First-principles data

According to DFT-HSE06, Al-site Cr in corundum (Al₂O₃) (charge +1, spin 1, about C1 symmetry, nucleus: Al with 6 O at 1.83 to 2.01 Å, 2.83 Å from the atom with the most spin, mean of 2 alike) (remark: the isotropic part lacks core polarization) has an a_iso(²⁷Al) of 4.54 MHz and a ²⁷Al dipolar hyperfine coupling b (A_∥ = a_iso + 2b) of 0.99 MHz.
According to PBEsol on HSE06 geometries, a complex of N-site O and Al-site Ti in AlN (charge 0, spin 1, about Cs symmetry, nucleus: Al with 4 N at 1.84 to 1.91 Å, 3.15 Å from the atom with the most spin, mean of 2 alike) (remark: the isotropic part lacks core polarization) has an a_iso(²⁷Al) of 6.58 MHz and a ²⁷Al dipolar hyperfine coupling b (A_∥ = a_iso + 2b) of 0.62 MHz.